Within r2SCAN meta-GGA, alpha-titanium (10-10) [P6<sub>3</sub>/mmc] is found to have a work function Φ of 3.87 eV. When Ti (hcp, P63/mmc) is measured, the work function is 4.33 eV. Within r²SCAN+rVV10, Sc<sub>2</sub>SbTe (10-14) [R-3m] is found to have a work function Φ of 3.55 eV. PbPdSr (101) [Pnma] was studied in r2SCAN meta-GGA, where its work function Φ equals 2.61 eV. Within r2SCAN meta-GGA, IrMgO<sub>4</sub> (10-1) [P2<sub>1</sub>/c] is found to have a work function Φ of 6.26 eV. Pd<sub>6</sub>TiLi (101) [P4/mmm] was studied in r2SCAN meta-GGA, where its work function Φ equals 4.39 eV. The (010) surface of LaIrIn2 [Cmcm] was studied in DFT (PBEsol), where its work function Φ equals 3.17 eV. TaZrSb (112) [Pnma] was studied in r2SCAN meta-GGA, where its work function Φ equals 3.98 eV. Al<sub>6</sub>C<sub>3</sub>N<sub>2</sub> (0001) [R-3m] was studied in r2SCAN meta-GGA, where its work function Φ equals 3.64 eV.